DFT results

compound; symmetry; system; method; remark; result
monoclinic Cs4TiO4; #12; -; PBEsol; doubtful; hole mass (harmonic mean over directions) 5.059 m_e
monoclinic Pb3STeSe; #12; +1.2% biaxial strain parallel to (100); AM05; doubtful; hole mass (harmonic mean over directions) 0.138 m_e
tetragonal ScSiGeTaO8; #119; +0.8% biaxial strain parallel to (001); PBEsol; -; "hole mass (harmonic mean over directions) 2.653 m_e; energy relative to the unstrained cell 1.429 meV/atom; mean in-plane stress, positive in tension 2.933 GPa"
CaF2; Fm-3m; +1% uniaxial strain along [111], other dimensions held; mBJ; -; hole mass (harmonic mean over directions) 2.432 m_e